First-principles data

Crystal, Symmetry, Case, Functional, Remark, Result, observed
GeSi3C3Sn(11-20) slab, #156, d_slab = 5.1 Å, r2SCAN meta-GGA, -, density of states within about 0.2 eV of the Fermi energy 0.354 states/eV per atom, -
HfMg, #166, "v_Hf (q = 0), 32-atom cell, Hf-rich growth conditions", LAK, doubtful: it includes the strain energy of another functional's geometry, energy of formation 2.00 eV, -
LaYO3, Cm, "neutral O vacancy (site 1 of 3), under +4.5% of biaxial strain in the (10-10) plane, 30-atom cell", revTPSS, -, calculated maximum gap around the Fermi energy 2.692 eV; calculated occupied-unoccupied gap 1.131 eV, -
B2 RuSc(110) slab, #221, d_slab = 4.5 Å, DFT (PBE), -, mean nearest-neighbour (NN) spacing 2.631 angstrom; film thickness (nucleus to nucleus) 2.466 angstrom; smallest interatomic separation 2.631 angstrom, -
indium monoantimonide, #156, "Al_In, site fraction 1/18", DFT (PBE), -, substitution energy -0.02 eV, -
AlGa4InN6, #156, "C_N (site 5 of 6), site fraction 1/24", DFT (PBE), -, "lattice constant a 3.259 angstrom; lattice parameter c 16.09 angstrom; ⟨dNN⟩ (dopant site, 4-fold coordination) 1.981 angstrom; relative change in mean atomic volume 0.483 %", -
dimanganese phosphide, #189, "Te_P (site 1 of 2), site fraction 1/9", r2SCAN meta-GGA, -, density of states within about 0.4 eV of the Fermi energy 0.543 states/eV per atom; spin polarization around the Fermi energy -54.40 %; net μ_spin per cell 45.22 Bohr magnetons; highest spin magnetic moment among all atomic sites 3.124 Bohr magnetons, -
tetragonal tungsten silicide(101) slab, #139, d_slab = 14.9 Å, DFT (PBE), -, vacuum work function 5.03 eV, WSi2 (I4/mmm): work function = 4.62 eV
SnHf2Ba3O9, #164, "v_Ba (q = 0) (site 2 of 2), 30 atoms/cell", DFT (PBE), -, net μ_spin per cell 1.993 Bohr magnetons; highest spin magnetic moment among all atomic sites 0.224 Bohr magnetons, -
Al2CuCo, #65, -, DFT-LDA, without LO-TO splitting, highest phonon wavenumber at q = 0 (without LO–TO splitting) 425 1/cm, -
Pb3S2Se, #71, "v_Se (q = 0), 30 atoms/cell", DFT (PBEsol), -, calculated occupied-unoccupied gap 0.195 eV, -
S, P3221, "P substituting for S, 1 in 27", HSE06 hybrid DFT, -, calculated occupied-unoccupied gap 2.025 eV; net μ_spin per cell 1 Bohr magnetons; highest spin magnetic moment among all atomic sites 0.288 Bohr magnetons, -